[OFR2] Y4Al5Zn in Amm2, #38, under uniaxial strain of +1% in the [100] direction: DOS near EF (about ±0.2 eV) = 0.777 states/eV per atom
[r2SCAN+SOC] Mg4Sn3 in Immm, #71: DOS near EF (about ±0.2 eV) = 0.368 states/eV per atom
[r2SCAN] Mo2SnS6 in P-3m1, #164, in the Zr2SnS6 lattice: DOS near EF (about ±0.2 eV) = 0.636 states/eV per atom
[r2SCAN] Pt2Cu3Al5 in P4/mmm, #123, under uniaxial strain of +2.4% in the [110] direction: DOS near EF (about ±0.2 eV) = 0.260 states/eV per atom, elastic strain energy = 2.408 meV atom⁻¹, tension-positive uniaxial stress = 2.829 GPa
[SG4] V3Ni in Pm-3n, #223, under uniaxial strain of -1% in the [111] direction: DOS near EF (about ±0.2 eV) = 1.473 states/eV per atom, elastic strain energy = 0.905 meV atom⁻¹, tension-positive uniaxial stress = -2.259 GPa
[LDA] Ni7Sn in P-6m2, #187, in the Ni7Ge lattice: DOS near EF (about ±0.2 eV) = 1.561 states/eV per atom, spin polarization around the Fermi energy = -40.82 %, maximum spin magnetic moment on a single atom = 0.331 Bohr magnetons
[PBEsol] Pt2Ag3 in I4/mmm, #139: DOS near EF (about ±0.2 eV) = 0.502 states/eV per atom, Hill-averaged shear modulus GH = 47.12 GPa, Young's modulus E in the Hill approximation = 129.7 GPa, elastic modulus C11 = 276.0 GPa, elastic modulus C12 = 111.8 GPa, elastic modulus C13 = 149.3 GPa
[PBEsol] HfTi4N5 in I4/mmm, #139, under uniaxial strain of +1.5% in the [110] direction: DOS near EF (about ±0.2 eV) = 0.414 states/eV per atom, elastic strain energy = 3.823 meV atom⁻¹, tension-positive uniaxial stress = 7.929 GPa
[LDA] NaHg in Pm-3m, #221: DOS near EF (about ±0.2 eV) = 0.412 states/eV per atom, ⟨vF⟩ = 10.68 10⁵ m/s
[r2SCAN] W5Co in Cmmm, #65, under uniaxial strain of -1.5% in the [100] direction: DOS near EF (about ±0.2 eV) = 0.515 states/eV per atom, spin polarization around the Fermi energy = 6.68 %, maximum spin magnetic moment on a single atom = 1.765 Bohr magnetons
[MS-PBEl] FeHf2Ga2 in P4/mbm, #127: DOS near EF (about ±0.2 eV) = 0.528 states/eV per atom, spin polarization around the Fermi energy = -8.27 %, maximum spin magnetic moment on a single atom = 2.047 Bohr magnetons
[TM] Fe2Co in P-3m1, #164: DOS near EF (about ±0.2 eV) = 0.515 states/eV per atom, ⟨vF⟩ = 4.878 10⁵ m/s, spin polarization around the Fermi energy = -38.34 %, maximum spin magnetic moment on a single atom = 2.532 Bohr magnetons
[r2SCAN] MnIr2 in Cmcm, #63 (remark: not the ground state; doubtful): DOS near EF (about ±0.2 eV) = 0.946 states/eV per atom
[HSE06] Au4Cu3Hg in I4/mmm, #139 (remark: doubtful): DOS near EF (about ±0.2 eV) = 0.237 states/eV per atom
[PBEsol] TiNi6Al in Pmm2, #25, in the TiCu6Al lattice: DOS near EF (about ±0.2 eV) = 1.015 states/eV per atom
[HSEsol] Hg2CdTe3 in I4/mmm, #139, in the Hg2ZnTe3 lattice: DOS near EF (about ±0.2 eV) = 0.360 states/eV per atom
[HSE06] Ti3RuZn2 in P4/mmm, +1% uniaxial strain along [001]: DOS near EF (about ±0.2 eV) = 0.214 states/eV per atom
[TASK] TaSn2S2Se4 in P3m1, #156: DOS near EF (about ±0.2 eV) = 0.247 states/eV per atom
[SCAN] InS in F-43m, #216, at 1.5 GPa: DOS near EF (about ±0.2 eV) = 0.589 states/eV per atom, ⟨vF⟩ = 4.586 10⁵ m/s, enthalpy relative to the I4/mmm phase = 415.2 meV atom⁻¹
[PBEsol] Ru2Ta2C3 in C2/m, #12, in the Cr2Ta2C3 lattice: DOS near EF (about ±0.2 eV) = 0.512 states/eV per atom, Hill-averaged shear modulus GH = 133.7 GPa, Young's modulus E in the Hill approximation = 358.9 GPa, Poisson's ratio from the Hill-averaged bulk and shear moduli = 0.342, longitudinal acoustic velocity (polycrystalline average) = 6.449 km/s, transverse wave speed cT in a polycrystalline solid = 3.163 km/s
[r2SCAN] Zn2InBi2 in I4/mmm, on the lattice of Zn2InSb2: DOS near EF (about ±0.2 eV) = 0.337 states/eV per atom
[HSE06] CoNi2Ga in P4/mmm: DOS near EF (about ±0.2 eV) = 0.379 states/eV per atom, spin polarization around the Fermi energy = -29.33 %, maximum spin magnetic moment on a single atom = 1.927 Bohr magnetons
[HSE06] CdGe2 in R-3m, #166, in the MgGe2 lattice: DOS near EF (about ±0.2 eV) = 0.239 states/eV per atom, ⟨vF⟩ = 12.13 10⁵ m/s
[MS-PBEl] Mg4GaSn5 in P4/mmm, #123, under uniaxial strain of +3% in the [110] direction: DOS near EF (about ±0.2 eV) = 0.427 states/eV per atom, elastic strain energy = 2.204 meV atom⁻¹, tension-positive uniaxial stress = 0.947 GPa